Computed values

We ran DFT-HSE06 on palladium substituting for nickel (site 2 of 2) in Ni4 Ru1 Si10 (C2/m) (substitution level 1/12) and found that its substitutional energy is 0.44 eV.